nitrogen dangling bond with two Si neighbours and one Ga neighbour plus an added F atom, near the interface of Si₃N₄ grown on the polar faces of GaN, Si₃N₄/GaN interface #1 (Ga-polar, (0001)), 1.3 Å on the amorphous Si₃N₄ side | HSE (remark: one site in one model; the site was built around H, so may be tight; a lower structure may be missing; the passivant doesn't stay bonded at the defect; the defect moves or rebonds away from this site; not checked against measurements) | E_b (>0 bound) vs. interstitial F at 4.7 Å in a-Si₃N₄, E_F at mid-gap of GaN -0.24 eV | F binding energy (positive if bound) relative to interstitial F 4.7 Å into amorphous Si₃N₄, Fermi level at the CBM of GaN -0.24 eV